{"compound": "Fe₃B₂", "space_group": "P4/mbm, tetragonal", "method": "GGA-PBEsol", "element-resolved orbital moment for the most magnetic element [μ_B]": 0.036, "Poisson's ratio ν_H in the Hill approximation": 0.273, "longitudinal sound speed in the polycrystalline material [km s⁻¹]": 7.689, "shear sound speed (polycrystalline) [km s⁻¹]": 4.297, "Debye temperature Θ_D from the average sound velocity [K]": 701.3}
{"compound": "MgCdCo₂Ni₂In₂", "space_group": "P-4m2, tetragonal", "system": "pressure: 4 GPa", "method": "r²SCAN", "remark": "doubtful", "element-resolved orbital moment for the most magnetic element [μ_B]": 0.072}